Simulation summary

compound	case	theory	remark	result
elemental silicon	nearest-neighbor C_Si–Hᵢ pair, charge +1, C3v symmetry, local vibrational mode: the 4th highest of 4	DFT-r2SCAN	-	harmonic frequency 549 cm⁻¹; harmonic frequency with the defect's H replaced by D 540 cm⁻¹; harmonic vibrational wavenumber after ¹²C → ¹³C isotopic substitution of the defect's C 540 cm⁻¹
α-cristobalite SiO₂(101) surface with 4.9 single silanol groups per nm²	band of the bend of OH bonded to Mo and Si (one mode per cell) at the reacting site after the step Mo(CO)6 → Mo(CO)5* + CO, cell area 1.6 nm²	rev-vdW-DF2	such values missed their lab check in r2SCAN+rVV10; the product may have lower forms	harmonic vibrational frequency 1129 cm⁻¹